Computed values

beta-TaNO / HSE12 / theoretical bandgap 3.50 eV; vs measured: band gap = 2.5 eV
Pd2NiGe4 (palladium nickel germanide) (C2/m) / MACE-MPA-0 (machine-learned potential) / cell volume per atom 16.7 Å³/atom
Ga7AlP6As2 (Cmm2), B-on-Ga substitution (BGa) (site 5 of 5), 14.3% B / DFT (PBEsol) / theoretical widest band gap in the vicinity of the Fermi level 0.920 eV / theoretical HOMO-LUMO gap 0.920 eV
Sr-Mg-Rh compound SrMg2Rh (R3m) / PET-MAD-S 1.6 (machine-learned potential) / Voigt–Reuss–Hill shear modulus 17.15 GPa / E_VRH 44.92 GPa / C11 73.33 GPa / C12 39.67 GPa / C13 19.44 GPa / C33 58.58 GPa